First-principles data

Q: What does DD-PBE0 on HSE06 geometries give for the Ir_Ga defect in beta-Ga₂O₃ (C2/m) (charge +2, spin 1, on the Ga site with 6 O at a mean 2.00 Å, about Cs symmetry, nucleus: Ga with 4 O at 1.81 to 1.94 Å, 3.39 Å from the atom with the most spin) (remark: the isotropic part lacks core polarization)?
A: The isotropic hf interaction constant a of ⁶⁹Ga is 5.69 MHz and the anisotropic part (A∥ − a_iso)/2 of the ⁶⁹Ga hyperfine interaction is 1.93 MHz.

Task: estimate the r2SCAN on HSE06 geometries result for a nearest-neighbor Sc_Ga–Va_Ga pair in wurtzite GaN (P6₃mc) (charge -1, spin 1, about Cs symmetry, nucleus: Ga with 4 N at 1.92 to 1.94 Å, 1.93 Å from the atom with the most spin, mean of 2 alike) (remark: the isotropic part lacks core polarization; in a test radical the isotropic part was over 25% off the all-electron value).
Answer: isotropic hf interaction constant a of ⁶⁹Ga -49.7 MHz and anisotropic part (A∥ − a_iso)/2 of the ⁶⁹Ga hyperfine interaction 1.61 MHz